Within r²SCAN with HSE06 band edges, C on S's site in zinc-blende ZnS (space group F-43m) (remark: the host's gap may be too narrow) is found to have a transition level above valence band (+3/+2) of 0.32 eV, a transition level below conduction band (+3/+2) of 3.05 eV, a transition level above valence band (-1/-2) of 2.01 eV and a transition level below conduction band (-1/-2) of 1.37 eV.
Within r2SCAN, an O atom (bonded to 2 Ga and 2 Zn at 1.86 to 2.17 Å) in Ga-Zn-O in the amorphous phase (Ga:Zn at. ratio 1:2) (defect-free quenched configuration #3) (remark: such values missed their lab check; a learned potential made the glass) is found to have a quadrupole coupling C_Q of ¹⁷O of -3.00 MHz and a field-gradient asymmetry η of 0.84.
Random substitution of copper by argon in cubic Cu (space group Fm-3m) (c = 2.9/100 per lattice site, no phonons, direction-averaged) was studied in LDA + Kubo-Greenwood on PBEsol geometries (remark: the lattice partly rebuilt itself on relaxing; a cell changed shape, which a film might not allow), where its residual resistivity equals 14.4 μΩ cm and its residual resistivity per defect concentration equals 5.0 μΩ cm per % of sites.
Within HSE06, Cu on Ge's site in diamond-cubic Ge (space group Fd-3m) is found to have a distance from the Cu atom to its nearest neighbour, Ge (charge 0) of 2.31 Å and a displacement of the Cu atom from the lattice site (charge 0) of 0.00 Å.
A Si atom (bonded to 2 H and 2 Cl, and to O of the surface) of intact adsorbed SiH2Cl2 on hydroxylated anatase TiO2(001), with 4.7 terminal OH per nm² (coverage 0.78 per nm²) was studied in HSE06 ΔSCF on r²SCAN+rVV10 geometries (remark: not checked against measurements; the real surface's full reconstruction is left out; partly dissociated, with a bond stretched by over 18%), where its core-level Si 2p3/2 binding-energy shift (relative to Si bonded to 2 H and 2 Cl in gaseous SiH2Cl2) equals -1.08 eV.
Within HSE06 ΔSCF on r²SCAN geometries, amorphous indium gallium zinc oxide with an atomic ratio of In:Ga:Zn = 2:3:1 (defect-free quenched configuration #6) (remark: such values missed their lab check; a learned potential made the glass) is found to have a change in the mean binding-energy difference O 1s less In 3d (relative to crystalline In2O3) of 0.22 eV, a change in the mean binding-energy difference O 1s less Ga 2p (relative to crystalline β-Ga2O3) of -0.28 eV and a change in the mean binding-energy difference O 1s less Zn 2p (relative to crystalline ZnO) of -0.33 eV.
A Cl atom (bonded to Al of the surface) of reacted SiMe3Cl (split into C3H9Si (on F) and Cl (on Al)) on AlN(0001), with three F for every four top Al atoms (coverage 1.00 per nm²) was studied in r²SCAN+rVV10 (remark: the slab has an unscreened polarization field; other products may be lower), where its bond length Cl-Al (to the surface) equals 2.14 Å and its height above the adsorbate-free surface's top heavy atom equals 0.3 Å.
Within RPBE//r²SCAN+rVV10, the etch step (*O)SiF3 + HCl(g) → *OH + SiClF3(g) (HCl breaking the last Si-O back bond; once the site has reacted with 2 HF; the site also has a dative bond to *NH2) on amorphous Si2N2O terminated with 1.7 NH2, 3.4 OH and 3.4 NH groups per nm² (Si with initial-state bonds to F at 1.64, 1.64 and 1.67 Å, to N at 1.75 Å and to O at 1.77 Å, 1.77 Å bond cleaving, in a 1.18 nm² cell) (remark: r2SCAN+rVV10 missed its lab check on barriers; a higher saddle may lie on the way; its edge-sharing tetrahedra may be unusually reactive; one patch of a glass that a learned potential made; one site of one small amorphous model; the reference surface relaxed to a lower form; the surface is metastable, as it has a lower form) is found to have a transition-state energy (relative to the separated reactants) of 2.70 eV.
The reaction OH* + H* → O* + H2(g) (elimination from an adsorbed fragment; the group's H leaves with the other site's H) at two bonded surface atoms (In-OH and N-H) on otherwise clean InN(10-10) (1.61 nm² cell) was studied in RPBE//r²SCAN+rVV10 (remark: not checked against measurements; a spin crossing wasn't calculated; the surface rearranged as it relaxed), where its activation barrier (largest rise from a minimum to a saddle) equals 4.86 eV.
the reactant complex of the gas-phase protolysis ScCp2Cl + HCOOH → Sc(HCOO)CpCl + CpH (singlet) was studied in ωB97X-D3(BJ), where its H-C distance (bond that the reaction forms) equals 3.67 Å and its H-C Mayer bond order (bond that the reaction forms) equals 0.00.
Within HISS, a •N≡Si2Ga dangling bond with an added F, near the interface of Si3N4 on polar-face GaN (Ga-face (0001) GaN/a-Si3N4 interface 1, 1.4 Å into the Si3N4) (remark: one site in one model; the site was built around H, so may be tight; a lower structure may be missing; not checked against measurements) is found to have a passivation reaction energy (negative if exothermic) exchanging atoms with F2 molecules (Fermi level at mid-gap of GaN) of -0.42 eV and a passivation reaction energy (negative if exothermic) from HF, releasing 1/2 H2 (Fermi level at mid-gap of GaN) of 2.62 eV.
Within r²SCAN+rVV10, a shorted capacitor of polar (Pca21) Hf0.5Zr0.5O2 (111) between Ru(0001) electrodes (6 cation planes thick, ordered alloy, hcp Ru strained to fit the film, abrupt single-domain model, polarization counted from cubic fluorite, with Al in place of the metal of the electrode's first plane at its top interface, polarized toward the top interface, at the interface that the polarization points toward) (remark: not checked against measurements) is found to have an areal density of contacts from the film's O to the electrode's Al of 6.6 per nm², a shortest length of contacts from the film's O to the electrode's Al of 1.81 Å, a mean length of contacts from the film's O to the electrode's Al of 1.86 Å, an areal density of contacts from the film's Zr to the electrode's Al of 11.0 per nm², a shortest length of contacts from the film's Zr to the electrode's Al of 2.94 Å and a mean length of contacts from the film's Zr to the electrode's Al of 3.19 Å.
Within HSE06, Au on Sn's site in rutile SnO2 (space group P42/mnm) (charge 0, spin 1/2, about C2h symmetry, nucleus: Sn with 6 O at 2.02 to 2.07 Å, 3.75 Å from the atom with the most spin, mean of 2 alike) (remark: the isotropic part lacks core polarization) is found to have a principal ¹¹⁹Sn hyperfine value (smallest in size) of 3.89 MHz, a principal ¹¹⁹Sn hyperfine value (middle in size) of 20.3 MHz and a principal ¹¹⁹Sn hyperfine value (largest in size) of 21.5 MHz.
Hf_Si defect 0.5 Å beneath the Si/Ti-terminated (131) surface of C54 TiSi2 (c > b > a cell setting, Hf does not stay on the site when relaxed) was studied in RPBE on rescaled rev-vdW-DF2 geometries (remark: the same calculation in rev-vdW-DF2 missed its lab check on pure metals), where its substitution energy (Hf taken from solid Hf, Si returned to solid Si) equals 0.06 eV and its segregation energy (from the like site 4.6 Å deep, negative if this site is favored) equals -1.20 eV.
Within ωB97X-D3(BJ), the gas-phase abstraction reaction of CrO2Cl2 with CH3 to give CrO2Cl and CH3Cl is found to have a Cr-Cl distance (reacting bond in the first reactant) of 2.11 Å, a Cr-Cl Mayer bond order (reacting bond in the first reactant) of 1.05 and a Hirshfeld charge on the Cr in the first reactant of 0.70 e.
Within r2SCAN, AlAs (F-43m) with S on 3.12% of the As sites (6.8×10²⁰ cm⁻³) (periodic array of neutral dopants, at the undoped r2SCAN lattice, no spin-orbit coupling) (remark: not checked against measurements) is found to have a dopant scattering potential for electrons (rms matrix element times cell volume, between states 1.11 Å⁻¹ apart and 0.00 eV from the band edge) of 37 eV Å³.
an O dangling bond with one Si back-bond near the SiO2/Si0.5Ge0.5(001) interface, with the Si0.5Ge0.5 strained to Si (5.3 Å into the amorphous SiO2 from interface 1, total charge 0, reaction: O-H + H′2 → O-H′ + HH′) was studied in RPBE (remark: one path at one site in one model; the reactants have a lower arrangement; the same calculation in HSE06 missed its lab check), where its energy of the initial state relative to the neutral passivated site alone and H2 in the gas equals 0.38 eV.
Within RPBE on rescaled r²SCAN geometries, a free-standing 0.83 nm thick (110) film of PtAl2 (space group Fm-3m) (4 atomic layers) (remark: not checked against measurements) is found to have an excess energy over the bulk crystal (0 K) of 0.315 eV/atom and an excess energy per nominal surface area (0 K) of 1.20 J/m².
Within PBEsol on r²SCAN+rVV10 geometries, a wurtzite Zn0.67Mg0.33O(0001) capacitor with Re(0001) electrodes under short-circuit boundary conditions (t = 8 cation layers, cation-ordered alloy (minority species in zigzag chains), Re (hcp) strained to lattice-match the film, monodomain state) (remark: the same calculation in r2SCAN+rVV10 missed its lab check; an interface reacted; a band edge is near the Fermi level in r2SCAN+rVV10, so carriers may spill into the film; includes any change in the interface's bonding) is found to have a change in the electron barrier on polarization switching (pointing away from the electrode minus toward it) of -0.80 eV.
the SiH2Cl2* → SiH2Cl* + Cl* reaction on CO-precovered (6.2 CO/nm²) RuSi(110) of CsCl type with Ru/Si termination (simulation cell of 0.97 nm² in the surface plane) was studied in harmonic transition-state theory on RPBE//rev-vdW-DF2, where its log10 of the reaction probability per collision from the gas (300 °C, if the layer doesn't block it) equals -16.3.
Cl at the bcc W Σ9 (221)[1-10] symmetric tilt GB (solute coverage of one atom per 0.90 nm²) was studied in RPBE (remark: the same calculation in r2SCAN missed its lab check), where its segregation energy from a substitutional site in bulk W (negative if bound) (most stable site) equals -3.08 eV.
a single antimony adatom on a bare TaC(100) surface was studied in RPBE (remark: the same calculation in r2SCAN+rVV10 missed its lab check on barriers), where its hopping diffusion barrier in the easiest direction equals 0.834 eV.
the Ca4Ti3O10 member of the Ruddlesden-Popper homologous series ((001) film at +2% biaxial strain, space group Pc, the ideal Ruddlesden-Popper cell's axes a ≤ b) was studied in PBEsol (remark: the same calculation in PBEsol on the r2SCAN+rVV10 structure missed its lab check; the Ruddlesden-Popper cell can't hold tilts that may lower it), where its optical permittivity along a equals 5.37, its optical permittivity along b equals 5.37 and its optical permittivity along c equals 5.34.
Within ωB97M-V//ωB97X-D3(BJ), the gas-phase dissociative electron attachment e⁻ + Zr(vinyl)(NMe2)3 → Zr(vinyl)(NMe2)2 + NMe2⁻ (remark: not checked against measurements) is found to have a thermochemical threshold energy at 0 K of 3.32 eV.
Within rev-vdW-DF2//r²SCAN+rVV10, the etch step (*N)SiF3 + Cl(g) → *N• + SiClF3(g) (Cl• breaking the last Si-N back bond, from the Si side; once the site has reacted with 2 HF) on amorphous Si3N4 with 4.3 F and 4.3 NH per nm² (Si site with initial d(Si–F) = 1.57, 1.58, 1.58 Å and d(Si–N) = 1.67 Å, 1.16 nm² supercell) (remark: r2SCAN+rVV10 missed its lab check on barriers; a higher saddle may lie on the way; its edge-sharing tetrahedra may be unusually reactive; one patch of a glass that a learned potential made; one site of one small amorphous model; semilocal DFT tends to lower or remove radicals' barriers; the surface is metastable, as it has a lower form) is found to have an activation barrier (from the adsorbed state) of 1.11 eV and an overall barrier (largest rise from any state to a later one, desorption included) of 1.49 eV.
Within DD-PBE0 on HSE06 geometries, Be on Si's site next to interstitial H in 4H-SiC (space group P63mc) (4H polytype, charge 0, spin 1/2, on the quasi-cubic site of Si, about C1 symmetry, nucleus: C with 1 Be at 1.78 Å and 3 Si at 1.85 to 1.87 Å, 3.14 Å from the atom with the most spin) is found to have an isotropic ¹³C hyperfine coupling a of 9.68 MHz, an axial ¹³C hyperfine coupling b (A∥ = a + 2b) of 11.5 MHz and a net spin on the atom (in its Voronoi cell) of 0.106 electrons.
Sr-doped antipolar orthorhombic Pbca Hf0.25Zr0.75O2 with 6.25% Sr on the cation sites and 3.12% charge-compensating O vacancies on the O sites (fully relaxed, single Zr23Hf7Sr2O62 SQS) was studied in r²SCAN+rVV10, where its effective coordination number of O equals 3.3 and its mean bond length of O equals 2.139 Å.
Within ωB97M-V/SMD//B3LYP-D4, the fourth transition state in the aqueous cleavage of the Ti-N bond of TiF3-NHTi(OH)3 (a cluster model of the oxidised surface of a nitride of Ti) by H2O2 (keeping its O-O bond) (3 further explicit waters, etchant at 1 mol/L, a path on which the metal first binds the new group; at this point: Ti-N breaks) is found to have a Ti-N Wiberg bond order (bond to the leaving group) of 0.10, an intrinsic atomic orbital charge on the central Ti of 1.53 e and an intrinsic atomic orbital charge on the leaving N of -0.88 e.
Within B2GP-PLYP-D3(BJ)//ωB97X-D3(BJ), the gas-phase dissociative ionization e⁻ + Se(NH2)(NEt2) → Se(NEt2)⁺ + NH2 + 2 e⁻ (remark: not checked against measurements) is found to have a thermochemical threshold energy at 0 K of 9.51 eV.
An O atom (bonded to 2 In and 2 Ga; 2.84 Å from the defect) at an O vacancy holding two H (charge 0; as two H on metals; the missing O was bonded to 2 In and 1 Zn; nearest metals Zn at 2.0 Å, In at 2.1 Å, Zn at 2.9 Å, In at 3.1 Å and Zn at 3.4 Å) in amorphous indium gallium zinc oxide with an atomic ratio of In:Ga:Zn = 2:1:2 was studied in LAK on r²SCAN geometries (remark: such values missed their lab check; a learned potential made the glass; includes a lasting rearrangement of the glass), where its quadrupole coupling C_Q of ¹⁷O equals 2.04 MHz.
An O vacancy (3.9 Å into the amorphous ZrO2 from the electrode's outer plane; nearest its centre are O at 0.6 Å, Zr at 1.9 Å and Zr at 2.1 Å) in a stack of amorphous ZrO2 capacitor with TiN(001) electrodes and 5.2 excess O atoms per nm² was studied in PBEsol on r²SCAN geometries (remark: atoms' shifts narrowly missed their lab check; one small model of the interface; includes a wider rearrangement of the stack; atoms move off their sites; the defect has rebonded away from its first site), where its initial-state O 1s binding-energy shift caused by the defect (mean over 2 atoms 2.7 Å from the defect's centre) equals 0.11 eV, its initial-state O 1s binding-energy shift caused by the defect (one atom 3.0 Å from the defect's centre) equals 0.16 eV, its initial-state O 1s binding-energy shift caused by the defect (one atom 3.1 Å from the defect's centre) equals 0.20 eV, its initial-state O 1s binding-energy shift caused by the defect (one atom 3.2 Å from the defect's centre) equals 0.07 eV, its initial-state O 1s binding-energy shift caused by the defect (one atom 3.4 Å from the defect's centre, the lower in value of 2 sorts there) equals 0.07 eV and its initial-state O 1s binding-energy shift caused by the defect (one atom 3.4 Å from the defect's centre, the higher in value of 2 sorts there) equals 0.18 eV.
aqueous-phase scission of the tungsten–oxygen bond in WO2(OH)-OWO2OH (a molecular model for WO3) by HF (pathway with the entering group first bound to the metal, at 1 M etchant with 4 more explicit waters) was studied in r²SCAN-D4/SMD//B3LYP-D4 (remark: this method missed its lab check; includes the metal's uptake of water; the metal may hold too few waters; forms with a further bridge, which can be much lower, were left out), where its Gibbs energy of the reactant complex relative to the separated reactants (25 °C) equals -44.2 kJ/mol, its Gibbs energy of the first transition state relative to the separated reactants (W-F forms and 2 H transfers, 25 °C) equals -30.6 kJ/mol, its Gibbs energy of the intermediate relative to the separated reactants (with the bond whole and a new group other than water on the metal, 25 °C) equals -73.6 kJ/mol, its Gibbs energy of the second transition state relative to the separated reactants (W-O breaks, 25 °C) equals -20.3 kJ/mol and its Gibbs energy of the product complex relative to the separated reactants (25 °C) equals -47.4 kJ/mol.